DyNbO4 [C2/c] by DFT (r2SCAN) -> ΔH_f -3.42 eV atom⁻¹
Li3SbNi2O6 [No. 12] by DFT (r2SCAN) -> ΔH_f -1.76 eV atom⁻¹
ordered TaMo0.5W0.5S4 [No. 25] by optPBE-vdW -> ΔH_f -1.07 eV atom⁻¹
Pd2Au8InSn [No. 2] by DFT (r2SCAN) -> ΔH_f -0.14 eV atom⁻¹
Zn5In2Te8 [I-4m2] by PET-OMAD-S+D3(BJ) (machine-learned potential) -> ΔH_f -0.28 eV atom⁻¹
B2NP [No. 115] by BEEF-vdW -> ΔH_f -0.34 eV atom⁻¹
ordered Ba0.5Sr0.5Sn2O3 [No. 38] by DFT (PBEsol) -> ΔH_f -1.90 eV atom⁻¹
HgZn2STeSe [No. 8] by DFT (r2SCAN) (remark: doubtful: it includes the strain energy of another functional's geometry) -> ΔH_f -0.54 eV atom⁻¹
BaSc2Ni9 [R-3m] by DFT (PBEsol) -> ΔH_f -0.24 eV atom⁻¹
ThTlAuS3 [No. 63] by TM (remark: doubtful: it includes the strain energy of another functional's geometry) -> ΔH_f -1.14 eV atom⁻¹
HfTiAuCu [No. 99] by hybrid DFT (HSE06) -> ΔH_f -0.32 eV atom⁻¹
ZnSnAsSb [Cc] by hybrid DFT (HSE06) (remark: doubtful: it includes the strain energy of another functional's geometry) -> ΔH_f -0.18 eV atom⁻¹
PdNiGe [No. 189] by r2SCAN+rVV10 (remark: doubtful: it includes the strain energy of another functional's geometry) -> ΔH_f -0.42 eV atom⁻¹
Al2Se5 [No. 12] by PET-OMAD-S+D3(BJ) (machine-learned potential) -> ΔH_f -0.53 eV atom⁻¹
ordered Cs0.5Rb1.5Te0.5S0.5Se2 [No. 8] by WC (remark: doubtful: it includes the strain energy of another functional's geometry) -> ΔH_f -0.79 eV atom⁻¹
Cs3Ag3As2 [R-3m] by hybrid DFT (HSE06) -> ΔH_f -0.42 eV atom⁻¹